{"compound": "Zr7As4", "space_group": "C2/m", "system": "r2SCAN structure, axes b < c < a", "method": "r²SCAN + Boltzmann transport with a constant mean free path", "remark": "this method missed its lab check; a component's sign depends on the scattering that is assumed; the bands' parts of the mean Hall coefficient nearly cancel, so unequal scattering could change even its sign; so anisotropic that a polycrystal's value can lie far from the mean", "directional mean of the ordinary Hall coefficient for ωcτ ≪ 1 at 295 K (RH < 0 for electrons) [×10⁻¹⁰ m³/C]": 1.45}
{"compound": "Sr2Nb5O9", "space_group": "P4/mmm", "system": "r2SCAN structure", "method": "LAK + Boltzmann transport with a constant mean free path", "remark": "the same calculation in r2SCAN missed its lab check; so anisotropic that a polycrystal's value can lie far from the mean", "low-field ordinary Hall constant at 295 K for a field applied along the a direction (positive if hole-like) [×10⁻¹⁰ m³/C]": -2.85, "weak-field ordinary Hall constant at 295 K for a c-axis field (positive if hole-like) [×10⁻¹⁰ m³/C]": -4.32, "directional mean of the ordinary Hall coefficient for ωcτ ≪ 1 at 295 K (RH < 0 for electrons) [×10⁻¹⁰ m³/C]": -3.34}
{"compound": "MnP-type NiSi", "space_group": "Pnma", "system": "r2SCAN structure, axes b < a < c", "method": "LAK + Boltzmann transport with a constant relaxation time", "remark": "the same calculation in r2SCAN missed its lab check on Hall coefficients for a constant mean free path", "low-field ordinary Hall constant at 295 K for a field applied along the a direction (positive if hole-like) [×10⁻¹⁰ m³/C]": 1.08, "ordinary Hall coefficient R0 at 295 K in a weak field parallel to b (negative for electron-like carriers) [×10⁻¹⁰ m³/C]": -3.03, "weak-field ordinary Hall constant at 295 K for a c-axis field (positive if hole-like) [×10⁻¹⁰ m³/C]": 1.30, "directional mean of the ordinary Hall coefficient for ωcτ ≪ 1 at 295 K (RH < 0 for electrons) [×10⁻¹⁰ m³/C]": -0.213}
{"compound": "Cu3Au-type TaIr3", "system": "r2SCAN structure", "method": "r²SCAN + Boltzmann transport with a constant relaxation time", "remark": "this method missed its lab check on Hall coefficients for a constant mean free path", "ordinary low-field Hall coefficient RH at 295 K (negative for electrons) [×10⁻¹⁰ m³/C]": 3.05}
{"compound": "SrAg2Ge2", "space_group": "I4/mmm", "system": "r2SCAN structure", "method": "r²SCAN + spin-orbit coupling + Boltzmann transport with a constant mean free path", "remark": "the same calculation in r2SCAN missed its lab check; a component's sign depends on the scattering that is assumed", "low-field ordinary Hall constant at 295 K for a field applied along the a direction (positive if hole-like) [×10⁻¹⁰ m³/C]": 0.169, "weak-field ordinary Hall constant at 295 K for a c-axis field (positive if hole-like) [×10⁻¹⁰ m³/C]": -0.648, "directional mean of the ordinary Hall coefficient for ωcτ ≪ 1 at 295 K (RH < 0 for electrons) [×10⁻¹⁰ m³/C]": -0.103}
{"compound": "YCuAs2", "space_group": "P4/nmm", "system": "r2SCAN structure", "method": "r²SCAN + spin-orbit coupling + Boltzmann transport with a constant relaxation time", "remark": "the same calculation in r2SCAN missed its lab check on Hall coefficients for a constant mean free path; the mean Hall coefficient's sign depends on the scattering that is assumed; so anisotropic that a polycrystal's value can lie far from the mean; numerically unsure, as it hardly conducts in one direction", "low-field ordinary Hall constant at 295 K for a field applied along the a direction (positive if hole-like) [×10⁻¹⁰ m³/C]": -9.46, "weak-field ordinary Hall constant at 295 K for a c-axis field (positive if hole-like) [×10⁻¹⁰ m³/C]": 0.554, "directional mean of the ordinary Hall coefficient for ωcτ ≪ 1 at 295 K (RH < 0 for electrons) [×10⁻¹⁰ m³/C]": -6.12}
{"compound": "BaAu2", "space_group": "P6/mmm", "system": "r2SCAN structure", "method": "r²SCAN + Boltzmann transport with a constant relaxation time", "remark": "this method missed its lab check on Hall coefficients for a constant mean free path", "low-field ordinary Hall constant at 295 K for a field applied along the a direction (positive if hole-like) [×10⁻¹⁰ m³/C]": -5.06, "weak-field ordinary Hall constant at 295 K for a c-axis field (positive if hole-like) [×10⁻¹⁰ m³/C]": -1.60, "directional mean of the ordinary Hall coefficient for ωcτ ≪ 1 at 295 K (RH < 0 for electrons) [×10⁻¹⁰ m³/C]": -3.91}
{"compound": "Lu3Cu4Ge4", "space_group": "Immm", "system": "r2SCAN structure, axes a < b < c", "method": "r²SCAN + spin-orbit coupling + Boltzmann transport with a constant mean free path", "remark": "the same calculation in r2SCAN missed its lab check; a component's sign depends on the scattering that is assumed; so anisotropic that a polycrystal's value can lie far from the mean", "low-field ordinary Hall constant at 295 K for a field applied along the a direction (positive if hole-like) [×10⁻¹⁰ m³/C]": 5.10, "ordinary Hall coefficient R0 at 295 K in a weak field parallel to b (negative for electron-like carriers) [×10⁻¹⁰ m³/C]": 4.94, "weak-field ordinary Hall constant at 295 K for a c-axis field (positive if hole-like) [×10⁻¹⁰ m³/C]": 10.7, "directional mean of the ordinary Hall coefficient for ωcτ ≪ 1 at 295 K (RH < 0 for electrons) [×10⁻¹⁰ m³/C]": 6.90}
{"compound": "alpha-ZrSb2", "system": "r2SCAN structure, axes c < a < b", "method": "r²SCAN + spin-orbit coupling + Boltzmann transport with a constant relaxation time", "remark": "the same calculation in r2SCAN missed its lab check on Hall coefficients for a constant mean free path; the mean Hall coefficient's sign depends on the scattering that is assumed; so anisotropic that a polycrystal's value can lie far from the mean", "low-field ordinary Hall constant at 295 K for a field applied along the a direction (positive if hole-like) [×10⁻¹⁰ m³/C]": -30.5, "ordinary Hall coefficient R0 at 295 K in a weak field parallel to b (negative for electron-like carriers) [×10⁻¹⁰ m³/C]": -16.5, "weak-field ordinary Hall constant at 295 K for a c-axis field (positive if hole-like) [×10⁻¹⁰ m³/C]": -66.9, "directional mean of the ordinary Hall coefficient for ωcτ ≪ 1 at 295 K (RH < 0 for electrons) [×10⁻¹⁰ m³/C]": -38.0}
{"compound": "W2N", "space_group": "I41/amd", "system": "r2SCAN structure", "method": "PBEsol + Boltzmann transport with a constant relaxation time", "remark": "the same calculation in r2SCAN missed its lab check on Hall coefficients for a constant mean free path; the lattice has imaginary phonons at 295 K in one or more functionals", "low-field ordinary Hall constant at 295 K for a field applied along the a direction (positive if hole-like) [×10⁻¹⁰ m³/C]": -2.29, "weak-field ordinary Hall constant at 295 K for a c-axis field (positive if hole-like) [×10⁻¹⁰ m³/C]": -1.28, "directional mean of the ordinary Hall coefficient for ωcτ ≪ 1 at 295 K (RH < 0 for electrons) [×10⁻¹⁰ m³/C]": -1.95}
{"compound": "Rh5Ga2As", "space_group": "Pbam", "system": "r2SCAN structure, axes c < a < b", "method": "LAK + Boltzmann transport with a constant mean free path", "remark": "the same calculation in r2SCAN missed its lab check", "low-field ordinary Hall constant at 295 K for a field applied along the a direction (positive if hole-like) [×10⁻¹⁰ m³/C]": 0.552, "ordinary Hall coefficient R0 at 295 K in a weak field parallel to b (negative for electron-like carriers) [×10⁻¹⁰ m³/C]": 0.555, "weak-field ordinary Hall constant at 295 K for a c-axis field (positive if hole-like) [×10⁻¹⁰ m³/C]": 1.44, "directional mean of the ordinary Hall coefficient for ωcτ ≪ 1 at 295 K (RH < 0 for electrons) [×10⁻¹⁰ m³/C]": 0.848}
{"compound": "La4B2CI5", "space_group": "C2/m", "system": "r2SCAN structure, axes b < c < a", "method": "PBEsol + Boltzmann transport with a constant relaxation time", "remark": "the same calculation in r2SCAN missed its lab check on Hall coefficients for a constant mean free path; without dispersion, so weakly bound layers or chains may lie too far apart; a component's sign depends on the scattering that is assumed; so anisotropic that a polycrystal's value can lie far from the mean; numerically unsure, as it hardly conducts in one direction", "directional mean of the ordinary Hall coefficient for ωcτ ≪ 1 at 295 K (RH < 0 for electrons) [×10⁻¹⁰ m³/C]": -309}
{"compound": "Li2PtGa", "space_group": "F-43m", "system": "r2SCAN structure", "method": "LAK + Boltzmann transport with a constant relaxation time", "remark": "the same calculation in r2SCAN missed its lab check on Hall coefficients for a constant mean free path; the mean Hall coefficient's sign depends on the scattering that is assumed", "ordinary low-field Hall coefficient RH at 295 K (negative for electrons) [×10⁻¹⁰ m³/C]": 0.625}
{"compound": "AuTe2I", "space_group": "Pmma", "system": "r2SCAN structure, axes b < c < a", "method": "HSE06 + Boltzmann transport with a constant mean free path", "remark": "the same calculation in r2SCAN missed its lab check; without dispersion, so weakly bound layers or chains may lie too far apart; its Fermi surface is small, so slight doping could change this greatly; so anisotropic that a polycrystal's value can lie far from the mean", "low-field ordinary Hall constant at 295 K for a field applied along the a direction (positive if hole-like) [×10⁻¹⁰ m³/C]": 294, "ordinary Hall coefficient R0 at 295 K in a weak field parallel to b (negative for electron-like carriers) [×10⁻¹⁰ m³/C]": -921, "weak-field ordinary Hall constant at 295 K for a c-axis field (positive if hole-like) [×10⁻¹⁰ m³/C]": -169, "directional mean of the ordinary Hall coefficient for ωcτ ≪ 1 at 295 K (RH < 0 for electrons) [×10⁻¹⁰ m³/C]": -265}
{"compound": "LaRu2Ge2", "space_group": "I4/mmm", "system": "r2SCAN structure", "method": "PBEsol + Boltzmann transport with a constant relaxation time", "remark": "the same calculation in r2SCAN missed its lab check on Hall coefficients for a constant mean free path; so anisotropic that a polycrystal's value can lie far from the mean", "low-field ordinary Hall constant at 295 K for a field applied along the a direction (positive if hole-like) [×10⁻¹⁰ m³/C]": 3.33, "weak-field ordinary Hall constant at 295 K for a c-axis field (positive if hole-like) [×10⁻¹⁰ m³/C]": 4.66, "directional mean of the ordinary Hall coefficient for ωcτ ≪ 1 at 295 K (RH < 0 for electrons) [×10⁻¹⁰ m³/C]": 3.77}
{"compound": "BaPt2Ga2", "space_group": "P21/c", "system": "r2SCAN structure, axes b < c < a", "method": "r²SCAN + Boltzmann transport with a constant relaxation time", "remark": "this method missed its lab check on Hall coefficients for a constant mean free path; a component's sign depends on the scattering that is assumed; so anisotropic that a polycrystal's value can lie far from the mean", "directional mean of the ordinary Hall coefficient for ωcτ ≪ 1 at 295 K (RH < 0 for electrons) [×10⁻¹⁰ m³/C]": 9.12}